DFT results

CaS3 in P-421m | PET-OMAD-S (machine-learned potential) | Voigt–Reuss–Hill shear modulus 26.89 GPa | VRH-averaged elastic modulus E 68.75 GPa | elastic stiffness c11 83.74 GPa | elastic stiffness c12 58.74 GPa | elastic stiffness c13 22.59 GPa | elastic stiffness c33 93.00 GPa
ordered Ga0.5In0.5S in R3m | PBEsol (remark: doubtful: it relaxed to a cell whose proportions differ from the given one's by over 8%) | Voigt–Reuss–Hill shear modulus 28.48 GPa | VRH-averaged elastic modulus E 73.51 GPa | elastic stiffness c11 102.8 GPa | elastic stiffness c12 44.71 GPa | elastic stiffness c13 35.82 GPa | elastic stiffness c33 90.50 GPa
Pt2YSr in Amm2 | PET-MAD-S 1.6 (machine-learned potential) | Voigt–Reuss–Hill shear modulus 28.65 GPa | VRH-averaged elastic modulus E 75.20 GPa | Poisson's ratio νH in the Hill approximation 0.313 | isotropic aggregate VP 3.276 km s⁻¹ | polycrystalline shear wave velocity 1.711 km s⁻¹ | θD^el 197.4 K
Ti5MoAl2C4 in P3m1 | SevenNet-l3i5 (machine-learned potential) | Voigt–Reuss–Hill shear modulus 87.58 GPa | VRH-averaged elastic modulus E 223.0 GPa | elastic stiffness c11 298.5 GPa | elastic stiffness c12 105.6 GPa | elastic stiffness c13 96.73 GPa | elastic stiffness c33 280.3 GPa
BiZnMgK3O6 in C2 | PBEsol | Voigt–Reuss–Hill shear modulus 46.54 GPa | VRH-averaged elastic modulus E 119.1 GPa | Poisson's ratio νH in the Hill approximation 0.279 | isotropic aggregate VP 5.396 km s⁻¹ | polycrystalline shear wave velocity 2.987 km s⁻¹
AlGaInN3 in P63mc | PET-OMat-S (machine-learned potential) | Voigt–Reuss–Hill shear modulus 86.21 GPa | VRH-averaged elastic modulus E 217.7 GPa | elastic stiffness c11 270.0 GPa | elastic stiffness c12 95.30 GPa | elastic stiffness c13 81.11 GPa | elastic stiffness c33 323.0 GPa
Ga2CuS3Br in Cm | PET-MAD-S 1.6 (machine-learned potential) | Voigt–Reuss–Hill shear modulus 25.21 GPa | VRH-averaged elastic modulus E 63.92 GPa | Poisson's ratio νH in the Hill approximation 0.268 | isotropic aggregate VP 4.372 km s⁻¹ | polycrystalline shear wave velocity 2.462 km s⁻¹ | θD^el 292.7 K
Cs2SbOF5 in I4mm | SevenNet-l3i5 (machine-learned potential) | Voigt–Reuss–Hill shear modulus 4.98 GPa | VRH-averaged elastic modulus E 13.18 GPa | elastic stiffness c11 18.23 GPa | elastic stiffness c12 9.76 GPa | elastic stiffness c13 9.39 GPa | elastic stiffness c33 18.71 GPa